Simulation summary

LiCuIn2Se4 in No. 82 was studied in r2SCAN+rVV10, where its density of states effective mass for electrons equals 0.13 m_0, its conduction-band effective DOS at 300 K equals 1.2e+18 cm⁻³, its energy offset of the second conduction band from the first equals 1.57 eV, its hole effective mass equals 1.1 m_0, its density of states effective mass of holes equals 2.9 m_0 and its effective density of states at the valence band edge at 300 K equals 1.3e+20 cm⁻³. Within r2SCAN+rVV10, NaLiCeCl6 in No. 163 is found to have a density of states effective mass for electrons of 48 m_0, a conduction-band effective DOS at 300 K of 8.3e+21 cm⁻³, an energy offset of the second conduction band from the first of 0.00 eV, a hole effective mass of 7.7 m_0, a density of states effective mass of holes of 19 m_0 and an effective density of states at the valence band edge at 300 K of 2.1e+21 cm⁻³.